Formula & System & Theory & Minimum non-bonding separation of adsorbate N from surface Se [Å] & Largest change in N-O bond length on adsorption [Å] & Largest adsorption-induced change in N-N bond length [Å] \\
\hline
N$_2$O adsorbed on monolayer WSe$_2$ (freestanding) & 0.66 intact molecules per nm² & r²SCAN+rVV10 & 3.55 & 0.001 & 0.000 \\